* low quartz (SiO2), C_O-Ga_Si, charge 0, spin 1/2, about C1 symmetry, nucleus: O with 2 Si at 1.61 Å, 2.8 Å from the atom with the most spin: HSE06 hybrid DFT p-orbital spin population in the atom's PAW sphere 0.010 electrons
* beta-Si3N4, C_Si, charge -3, spin 1/2, about C1 symmetry, nucleus: N with 1 C at 1.45 Å and 2 Si at 1.74 Å, 1.45 Å from the atom with the most spin: HSE06 hybrid DFT (remark: this charge is never the stable one) p-orbital spin population in the atom's PAW sphere 0.030 electrons
* polar orthorhombic HfO2 in Pca21, V_O-V_O, charge +1, spin 1/2, on the O site with 3 Hf at a mean 2.10 Å and the O site with 4 Hf at a mean 2.18 Å, about C1 symmetry, nucleus: O with 3 Hf at 2.05 to 2.13 Å, 3.22 Å from the atom with the most spin: HSE06 hybrid DFT (remark: the electron may be partly the host's own) p-orbital spin population in the atom's PAW sphere 0.016 electrons
* monoclinic Ga2O3, Cu_Ga, charge +1, spin 3/2, on the Ga site with 6 O at a mean 2.00 Å, about Cs symmetry, nucleus: O with 2 Ga at 1.93 Å and 1 Cu at 2.03 Å, 2.03 Å from the atom with the most spin: HSE06 hybrid DFT p-orbital spin population in the atom's PAW sphere 0.561 electrons
* Al1 N1, V_Al-H_i, charge -1, spin 1/2, about Cs symmetry, nucleus: N with 3 Al at 1.87 Å, with the most spin: HSE06 hybrid DFT p-orbital spin population in the atom's PAW sphere 0.492 electrons
* alpha-Al2O3 in R-3c, Cl_O-V_O, charge 0, spin 1/2, about C1 symmetry, nucleus: O with 4 Al at 1.82 to 2.01 Å, 2.62 Å from the atom with the most spin: HSE06 hybrid DFT p-orbital spin population in the atom's PAW sphere 0.034 electrons
* baddeleyite (ZrO2), V_O-V_O, charge +1, spin 1/2, on the O site with 4 Zr at a mean 2.21 Å and the O site with 3 Zr at a mean 2.09 Å, about C1 symmetry, nucleus: O with 4 Zr at 2.14 to 2.30 Å, 6.09 Å from the atom with the most spin: HSE06 hybrid DFT p-orbital spin population in the atom's PAW sphere 0.006 electrons
* ordered Hf0.5Zr0.5O2 in Pc, Mg_Hf, polar orthorhombic phase, Hf and Zr in alternate (001) planes, charge -1, spin 1/2, about C1 symmetry, nucleus: O with 2 Hf at 2.03 to 2.21 Å and 1 Zr at 2.17 Å, 2.6 Å from the atom with the most spin: HSE06 hybrid DFT p-orbital spin population in the atom's PAW sphere 0.062 electrons